Calculated properties

r²SCAN predicts that BaAu2O4 in I4_1/a (T/K = 300) has a 50% thermal conductivity accumulation frequency of 47 cm^-1 and a 90% thermal conductivity accumulation frequency of 107 cm^-1.
r2SCAN+U predicts that Mg6ZnVO8 in P4/mmm (T/K = 600) has a 50% thermal conductivity accumulation frequency of 77 cm^-1 and a 90% thermal conductivity accumulation frequency of 313 cm^-1.
r²SCAN gives CuIrF6 in P-1 (T/K = 600) a 50% thermal conductivity accumulation frequency of 59 cm^-1 and a 90% thermal conductivity accumulation frequency of 186 cm^-1.
r²SCAN predicts that Mg2ScCr3Se8 in R-3m (T/K = 600) has a 50% thermal conductivity accumulation frequency of 42 cm^-1 and a 90% thermal conductivity accumulation frequency of 99 cm^-1.
r²SCAN gives Ba2CaTeO6 in Fm-3m (T/K = 300) a 50% thermal conductivity accumulation frequency of 79 cm^-1 and a 90% thermal conductivity accumulation frequency of 264 cm^-1.
r²SCAN gives Cr4Se3S3 in R3 (at 300 K) a 50% thermal conductivity accumulation frequency of 62 cm^-1 and a 90% thermal conductivity accumulation frequency of 122 cm^-1.
r2SCAN+rVV10 gives SbBO3 in P2_1/c (T/K = 600) a 50% thermal conductivity accumulation frequency of 48 cm^-1 and a 90% thermal conductivity accumulation frequency of 400 cm^-1.
r²SCAN gives MgZnS2 in Pmc2_1 (T/K = 600) a 50% thermal conductivity accumulation frequency of 50 cm^-1 and a 90% thermal conductivity accumulation frequency of 131 cm^-1.